First-principles data

## vacancy-ordered double perovskite cesium hexabromohafnate (space group #225), (111)-oriented surface, 12.4 Å film
PBEsol results
electron affinity (EA): 3.0 eV

## SeTeZr, two-dimensional (2D) nanosheet
r2SCAN results
electron affinity (EA): 4.9 eV

## InAl5As6 (space group C2), (100) surface, 6.1 Å film
EV93 results
electron affinity (EA): 4.5 eV

## CdInSbSe, (11-20) thin film, about 9 Å thick (on the ordered crystal's own axes), with Bi for the outermost Sb
HISS+SOC results
electron affinity (EA): 3.5 eV

## ZrS2I2 (space group C2/m), sheet, 1 layer
r²SCAN+D3(BJ) results
electron affinity (EA): 4.6 eV

## Cd2HgS3 (space group #36), (010)-oriented surface, 7.2 Å film
PBEsol results
electron affinity (EA): 4.6 eV

## ScAlN2 (space group P3m1), (11-20) surface, 5.0 Å film
HSE12 results
electron affinity (EA): 2.0 eV

## PbSnTe2 (space group #166), (11-20)-oriented surface, 11.2 Å film
MVS results
electron affinity (EA): 4.2 eV

## N3ScW (space group #11), (001)-oriented surface, 7.5 Å film
PBEsol results
electron affinity (EA): 3.5 eV

## CuIrS2, (11-20) film, about 14 Å thick (on the ordered crystal's own axes)
BLYP results
electron affinity (EA): 4.6 eV

## Cd3Mg2S3Se2 (space group #44), (100)-oriented surface, 8.3 Å film
vdW-DF-cx results
electron affinity (EA): 4.1 eV

## ordered Mg0.25Zn0.75Te (space group #156), (11-20)-oriented surface, 6.5 Å film
LDA results
electron affinity (EA): 3.4 eV

## MgSe3Zn2 (space group #119), (100)-oriented surface, 6.1 Å film
HSE03 results
electron affinity (EA): 3.4 eV

## BiO8SbY2 (space group #65), (010)-oriented surface, 10.8 Å film
PBEsol results
electron affinity (EA): 6.7 eV

## Pb3S2Se (space group C2/c), (010) surface, 12.7 Å film
PBEsol results
electron affinity (EA): 3.7 eV

## tin(IV) oxide (SnO2) (space group #227), (001)-oriented surface, 9.0 Å film
LAK results
electron affinity (EA): 4.9 eV
measured: SnO2 (P42/mnm): electron affinity 4.8 eV

## F8MgO2V2, neutral vanadium vacancy (Vac_V) in a sheet, 26-atom cell
HSE03 results
remark: doubtful
electron affinity (EA): 9.0 eV

## ordered In0.8Ga0.2P (space group #119), (100)-oriented surface, 8.2 Å film
HSE06 results
electron affinity (EA): 3.7 eV

## Pb4SSeTe2 (space group #8), (010)-oriented surface, 6.6 Å film
PBEsol results
electron affinity (EA): 4.1 eV

## zinc-blende beryllium polonide (space group #216), (110)-oriented surface, 12.3 Å film
r2SCAN results
electron affinity (EA): 3.2 eV

## Cs2I6Po (space group #225), (111)-oriented surface, 20.3 Å film
HSE06 results
electron affinity (EA): 3.9 eV

## AsF6In (space group #148), (11-20)-oriented surface, 15.2 Å film
LDA results
electron affinity (EA): 4.4 eV

## Al2MgSe4 (space group #166), two-dimensional (2D) nanosheet, 1 layer
LDA results
electron affinity (EA): 3.8 eV

## AlCu2InTe4 (space group #82), (100)-oriented surface, 15.2 Å film
r2SCAN results
electron affinity (EA): 3.7 eV